Calculated properties

BiMoN3 (Ama2), +2% uniaxial strain along [100] | DFT (r2SCAN) | volume 15.7 A^3/atom
La2Ni4Sb2CN (C2/m), +1.5% uniaxial strain along [010] | rev-vdW-DF2 | D(E) averaged from about 0.2 eV below to about 0.2 eV above E_F 0.704 states/eV per atom
W6CoPtNi4 (Amm2), -4.5% biaxial strain in the (100) plane, other dimensions held | r2SCAN+SOC | D(E) averaged from about 0.4 eV below to about 0.4 eV above E_F 0.693 states/eV per atom
C8H6F4 (P-1) | DFT (LDA) (remark: doubtful) | m_e* 2.18 m0